DFT results

tetragonal La2Li2Si3O10 (I4/mmm) by MACE-MPA-0 (machine-learned potential) → volume 10.7 Å3/atom
cubic TaSi3Ge4 (P-43m) by DFT-PBE → incompressibility 70 GPa